crystal; space group; method; result
rubidium sodium iridium oxide Rb3Na2IrO6; #12; r²SCAN; total magnetic moment per atom 0.2 μ_B/atom
CsKSiTe2S; P-1; r2SCAN+rVV10; "occupied Te 5s band centre relative to the VBM -9.85 eV; tellurium 5p occupation number per atom 4.8; occupied Te 5p band centre relative to the VBM -1.06 eV; sulfur 3p occupation number per atom 4.7; occupied S 3p band centre relative to the VBM -3.30 eV"
vanadium nickel gold carbide V4NiAuC2; #187; r²SCAN; "color coordinate L* 83; redness (a*) -1; b* coordinate in CIELAB colour space 4; C* (CIELAB color) 4"
C13H8N2O5; #2; r2SCAN+rVV10; "hole effective mass at 15° from the a axis 19 m_0; hole mass mh at 19 degrees from [1−10] 25 m_0; hole effective mass at 8° from the normal to the ab plane 30 m_0"
CaB5O7F3; Cmc21; r²SCAN; bulk modulus K 49 GPa
rubidium neptunium iodide RbNpI4; #2; HSE06; calculated energy band gap 2.7 eV
Sr2Pt6BAs; #107; r²SCAN; "platinum 5d occupation number per atom 9.1; EF-referenced center of mass of the occupied Pt 5d partial DOS -3.35 eV; boron 2p occupation number per atom 2.5; EF-referenced center of mass of the occupied B 2p partial DOS -4.55 eV; arsenic 4s occupation number per atom 1.6; EF-referenced center of mass of the occupied As 4s partial DOS -12.87 eV"
Sr-Pd-Ga compound SrPd4Ga6; #187; r²SCAN; "imaginary part of the interband dielectric function at 0.5 eV 92; imaginary part of the interband dielectric function at 0.75 eV 92; imaginary part of the interband dielectric function at 1 eV 46; imaginary part of the interband dielectric function at 1.25 eV 29; imaginary part of the interband dielectric function at 1.5 eV 26; imaginary part of the interband dielectric function at 2 eV 15"
BiHg4Se2Cl5; #14; r2SCAN+rVV10; "me* along c 0.24 m_0; me* along b 0.64 m_0; electron effective mass perpendicular to the bc plane 1.9 m_0"
cesium gallium bromide Cs2GaBr5; #107; r2SCAN+rVV10 shifted to the HSE06 gap; "long-wavelength refractive index 1.76; ε_inf 3.11; RI at 589 nm 1.80; Δn(λ → ∞) 0.051; Δn(589 nm) 0.061; Abbe number 27"
Y3PdZn3Si2; P-62m; r²SCAN; "volume-normalised absorption cross-section of a small spherical particle in water over 400–700 nm 12 μm²/μm³; volume-normalised absorption cross-section of a small spherical particle in water over 700–1350 nm 5.6 μm²/μm³"
PdIBr; #14; r2SCAN+rVV10; "palladium 4d occupation number per atom 9.0; occupied Pd 4d band centre relative to the VBM -2.19 eV; iodine 5p occupation number per atom 5.0; occupied I 5p band centre relative to the VBM -2.59 eV; bromine 4p occupation number per atom 5.3; occupied Br 4p band centre relative to the VBM -2.90 eV"
strontium calcium scandium selenide SrCa2ScSe4; #10; r2SCAN+rVV10; "bare conduction-electron plasma energy Ep 2.84 eV; lowest of the three principal unscreened plasma energies 2.64 eV; energy of the lowest-lying plasmon 1.24 eV; optical transparency window width ΔE above the plasmon 2.00 eV; solar absorptivity of the opaque material 76 %; VLT (10 nm film) 91 %"
Cu2Mn3O8; C2/m; r2SCAN+U; "mean atoms-in-molecules (AIM) charge on Cu 1.27 e; mean atoms-in-molecules (AIM) charge on Mn 1.98 e; mean atoms-in-molecules (AIM) charge on O -1.06 e"
thallium strontium zirconium selenide Tl2SrZrSe4; #10; r2SCAN+rVV10; "abs(CQ) for Zr 30.2 MHz; highest Zr NQR frequency 8.99 MHz"
iron palladium bromide Fe2PdBr8; #12; r2SCAN+U+rVV10; "me* along b 18 m_0; me* at 18° from [101] 30 m_0"